Computed values

We ran LC-ωPBE-D3(BJ)/SMD//B3LYP-D4 on the aqueous cleavage of the Si-O bond of Si(OH)3-OSi(OH)2F (a cluster model of SiO2) by water (helped by H3PO4) (3 further explicit waters, etchant at 1 mol/L, associative path) (remark: this method missed its lab check; the change with temperature is unreliable) and found that its log₁₀(k_TST/s⁻¹) per bond (80 °C, [etchant] = 1 M) is 1.4 and its log₁₀(k_TST/s⁻¹) per bond (160 °C, [etchant] = 1 M) is 1.3.
We ran TASK on r2SCAN geometries on Si3Ge:Ga (P-4m2, [Ga] = 1.9×10²⁰ cm⁻³, 0.521% of Si sites) (chemically ordered alloy, neutral supercell dopants, site coordinated by 2 Si + 2 Ge, host r2SCAN lattice constants, mm2 site symmetry, SOC neglected) (remark: the same calculation in HSE06 missed its lab check; another form is close in energy, and other methods may prefer it) and found that its optical hole mass with EF shifted rigidly in the undoped host bands to give the same hole count is 0.286 mₑ and its unscreened Drude plasma frequency of the pure host with equivalent rigid-band hole doping is 0.952 eV.